Calculated properties

formula & symmetry & functional & result \\
\hline
hexagonal HfZrPd$_4$In$_2$ & #187 & r²SCAN & In 5s electron count per atom (filled states) 1.2; occupied In 5s band center relative to the Fermi level -6.18 eV; In 5p electron count per atom (filled states) 2.3; occupied In 5p band center relative to the Fermi level -2.91 eV \\
tetragonal Pd$_{12}$Sn$_3$Ge & #123 & r²SCAN & Ge 4s electron count per atom (filled states) 1.5; occupied Ge 4s band center relative to the Fermi level -8.37 eV; Ge 4p electron count per atom (filled states) 2.5; occupied Ge 4p band center relative to the Fermi level -4.27 eV \\
rhombohedral Zn$_3$Ga$_3$Al & #148 & r²SCAN & Zn 3d electron count per atom (filled states) 10; occupied Zn 3d band center relative to the Fermi level -7.93 eV; Ga 4s electron count per atom (filled states) 1.3; occupied Ga 4s band center relative to the Fermi level -5.87 eV; Ga 4p electron count per atom (filled states) 2.3; occupied Ga 4p band center relative to the Fermi level -4.52 eV \\
Ag3Au3In2 & Pmmm & r²SCAN & Ag 4d electron count per atom (filled states) 9.8; occupied Ag 4d band center relative to the Fermi level -5.05 eV; Au 5d electron count per atom (filled states) 9.7; occupied Au 5d band center relative to the Fermi level -4.77 eV; In 5s electron count per atom (filled states) 1.4; occupied In 5s band center relative to the Fermi level -6.07 eV \\
orthorhombic Y$_3$Ir$_2$Ge$_3$ & #63 & r²SCAN & Y 4d electron count per atom (filled states) 2.0; occupied Y 4d band center relative to the Fermi level -2.57 eV; Ir 5d electron count per atom (filled states) 8.1; occupied Ir 5d band center relative to the Fermi level -2.80 eV; Ge 4s electron count per atom (filled states) 1.4; occupied Ge 4s band center relative to the Fermi level -9.07 eV \\
monoclinic LiGd$_2$RhO$_6$ & #14 & r²SCAN & O 2p electron count per atom (filled states) 4.9; occupied O 2p band center relative to the Fermi level -2.94 eV \\
MnGa4O8 & C2/m & r2SCAN+U & O 2p electron count per atom (filled states) 4.9; normalized first moment of the occupied O 2p projected density of states about the VBM -2.62 eV \\
orthorhombic YSc$_2$Au$_4$Si$_4$ & #71 & r²SCAN & Y 4d electron count per atom (filled states) 2.3; occupied Y 4d band center relative to the Fermi level -2.79 eV; Sc 3d electron count per atom (filled states) 1.9; occupied Sc 3d band center relative to the Fermi level -2.55 eV; Au 5d electron count per atom (filled states) 9.6; occupied Au 5d band center relative to the Fermi level -5.97 eV \\
monoclinic NaTl$_3$Th$_2$Te$_6$ & #12 & r2SCAN+rVV10 & Tl 6s electron count per atom (filled states) 1.9; normalized first moment of the occupied Tl 6s projected density of states about the VBM -4.84 eV; Tl 6p electron count per atom (filled states) 1.0; Th 6d electron count per atom (filled states) 2.4; Th 5f electron count per atom (filled states) 0.6; normalized first moment of the occupied Th 5f projected density of states about the VBM -1.39 eV \\
triclinic Tl$_2$InVCl$_6$ & #2 & r2SCAN+U+rVV10 & V 3d electron count per atom (filled states) 3.4; normalized first moment of the occupied V 3d projected density of states about the VBM -2.17 eV; Cl 3p electron count per atom (filled states) 5.4; normalized first moment of the occupied Cl 3p projected density of states about the VBM -2.82 eV \\
CsTl2BiF6 & P21/c & r²SCAN & Bi 6s electron count per atom (filled states) 1.8; normalized first moment of the occupied Bi 6s projected density of states about the VBM -7.42 eV; Bi 6p electron count per atom (filled states) 1.0; normalized first moment of the occupied Bi 6p projected density of states about the VBM -4.02 eV; F 2p electron count per atom (filled states) 5.7; normalized first moment of the occupied F 2p projected density of states about the VBM -2.82 eV \\
monoclinic Ba$_2$AcUO$_6$ & #14 & r2SCAN+U & U 6d electron count per atom (filled states) 1.6; normalized first moment of the occupied U 6d projected density of states about the VBM -3.68 eV; U 5f electron count per atom (filled states) 2.6; normalized first moment of the occupied U 5f projected density of states about the VBM -1.51 eV; O 2p electron count per atom (filled states) 4.8; normalized first moment of the occupied O 2p projected density of states about the VBM -2.70 eV \\